## Ca3PdCu (010) [P2_1/m, no. 11], d_slab = 6.3 Å
r²SCAN results
surface energy per unit area: 0.7 J m⁻²

## TiPdGe (10-10) [P6_3mc, no. 186], d_slab = 10.9 Å
r²SCAN results
N(E) within ~0.2 eV of EF: 0.701 states/eV per atom

## Rh5CoAl4 [P4/mmm, no. 123]
vdW-DF results
magnetization M: 0.3 μ_B/atom

## NiAu4Cu2 [I4/mmm, no. 139], Vac_Ni (q = 0), relative to the pure elements, supercell of 28 atoms
HSE06 results
remark: doubtful: it includes the strain energy of another functional's geometry
ΔEf: 0.4 eV